Calculated properties

Compound	Space group	Theory	E_f [eV/atom]	experiment
FeAl2O4	I41/amd	r²SCAN	-2.72	FeAl2O4 (hercynite, Fd-3m): formation enthalpy = -1950.5 kJ/mol (298 K)
BaMn3O6	P21/c, #14	r2SCAN+U	-2.25	-
Cu2HgGeTe3S	Cm, #8	r²SCAN	-0.19	-
NiRh2F9	P321	r²SCAN	-1.84	-
ZrNbC2	R-3m, #166	PBEsol	-0.80	-
chalcopyrite Ga2AsP	I-42d	HSE06+D3	-0.46	-
ScRh4In3	I4/mmm	LDA	-0.66	-
DyCuPb	P63mc, #186	r²SCAN	-0.51	-